When polar orthorhombic (Pca21) HfO2 with Zr on 75% of the cation sites (stress-free, one quasi-random Zr24Hf8O64 cell, uniform polarization reversal through the tetragonal structure) is calculated with r²SCAN (remark: the same calculation in r2SCAN+rVV10 missed its lab check; real films switch at far lower fields), the forward intrinsic coercive field (maximum-slope estimate from the switching path) is 12.4 MV/cm and the intrinsic coercive field from the maximum slope of the switching path, backward is 12.3 MV/cm. We ran r2SCAN+rVV10 on wurtzite AlN with Lu on 16.7% of the cation sites (stress-free, one quasi-random Al40Lu8N48 cell, uniform polarization reversal through the layered hexagonal structure) (remark: this method missed its lab check; real films switch at far lower fields) and found that its forward intrinsic coercive field (maximum-slope estimate from the switching path) is 25.2 MV/cm and its intrinsic coercive field from the maximum slope of the switching path, backward is 25.0 MV/cm. We ran r2SCAN+rVV10 on cation-codoped polar orthorhombic HfO$_{2}$ containing Sc (12.5% of cation sites) and Ta (12.5% of cation sites) (unstressed, one Hf$_{24}$Sc$_{4}$Ta$_{4}$O$_{64}$ SQS, uniform polarization inversion, polar → tetragonal → reversed polar) (remark: this method missed its lab check; the tetragonal structure is distorted; real films switch at far lower fields) and found that its forward intrinsic coercive field (maximum-slope estimate from the switching path) is 18.0 MV/cm and its intrinsic coercive field from the maximum slope of the switching path, backward is 19.5 MV/cm. We ran r2SCAN+rVV10 on cation-codoped polar orthorhombic ZrO$_{2}$ containing In (12.5% of cation sites) and Ta (12.5% of cation sites) (no applied stress, Zr$_{24}$In$_{4}$Ta$_{4}$O$_{64}$ quasirandom supercell (one configuration), homogeneous reversal via polar-spacer layer interchange) (remark: this method missed its lab check; another path to the same state is lower; real films switch at far lower fields) and found that its forward intrinsic coercive field (maximum-slope estimate from the switching path) is 10.5 MV/cm and its intrinsic coercive field from the maximum slope of the switching path, backward is 10.8 MV/cm.